First-principles data

Formula  Case  Functional  Intrinsic atomic orbital charge on Sc [e]  Intrinsic atomic orbital charge on the ethylenediaminetetraacetate ligand [e]  Intrinsic atomic orbital charge on the water ligand [e]  Intrinsic atomic orbital charge on the most positive H [e]
aqueous [Sc(C10H12N2O8)(H2O)]⁻  distorted pentagonal bipyramidal, singlet, ligand bound by 2 amine N and 4 carboxyl O; ligand, in any protonation state: ethylenediaminetetraacetate  ωB97M-V/SMD//B3LYP-D4 with no outer waters  1.30  -2.49  0.19  0.434